Simulation summary

We ran r2SCAN meta-GGA on caesium sulfamate (space group No. 14) and found that its root-mean-square displacement of Cs along one axis at 0 K is 0.050 Å, its root-mean-square displacement of N along one axis at 0 K is 0.073 Å, its root-mean-square displacement of H along one axis at 0 K is 0.138 Å, its root-mean-square displacement of S along one axis at 0 K is 0.053 Å and its root-mean-square displacement of O along one axis at 0 K is 0.076 Å. We ran HSE06 + spin-orbit coupling on p-type carriers in tripotassium hydrogen diselenate (space group No. 15) and found that its Seebeck coefficient at 300 K and a carrier concentration of 1e+18 cm⁻³ is 686 μV/K, its Seebeck coefficient at 300 K and a carrier concentration of 1e+19 cm⁻³ is 487 μV/K, its Seebeck coefficient at 300 K and a carrier concentration of 1e+20 cm⁻³ is 290 μV/K and its Seebeck coefficient at 300 K and a carrier concentration of 1e+21 cm⁻³ is 109 μV/K. We ran HSE06 + spin-orbit coupling on n-type conduction in tetragonal barium dioxide and found that its Seebeck coefficient at 600 K and a carrier concentration of 1e+18 cm⁻³ is -527 μV/K, its Seebeck coefficient at 600 K and a carrier concentration of 1e+19 cm⁻³ is -331 μV/K and its Seebeck coefficient at 600 K and a carrier concentration of 1e+20 cm⁻³ is -149 μV/K. We ran r2SCAN+U on CaCoTeO6 (space group No. 5) and found that its root-mean-square displacement of Ca along one axis at 298 K is 0.083 Å, its root-mean-square displacement of Co along one axis at 298 K is 0.062 Å, its root-mean-square displacement of Te along one axis at 298 K is 0.061 Å and its root-mean-square displacement of O along one axis at 298 K is 0.082 Å.